Computed values

| Compound | Symmetry | System | Theory | Remark | Volume [Å³ per atom] |
|---|---|---|---|---|---|
| AuSn2Sb2 | Aea2 | +2% (001) biaxial strain | PBEsol | - | 25.9 |
| Mn4Pt3Si | C2 | - | PBE | - | 14.8 |
| NaScZn4N4 | P2/m | - | PET-OMat-S (machine-learned potential) | - | 11.8 |
| Fe5Co4Pd | P4/mmm | -0.5% (001) biaxial strain | EAM (force field) | doubtful: it relaxed to a cell whose proportions differ from the given one's by over 8% | 11.7 |
| ordered In0.5Al0.5N | Cm | - | MACE-MPA-0 (machine-learned potential) | - | 13.1 |
| ZrSnO4 | Pmn2_1 | - | PBE | - | 12.9 |
| In2SbBi | P2_1/m | +0.8% (001) biaxial strain | PBE | - | 31.3 |
| CdMg3S2Se2 | Cmm2 | -0.75% biaxial strain in the (001) plane | PET-OMAD-S (machine-learned potential) | - | 24.7 |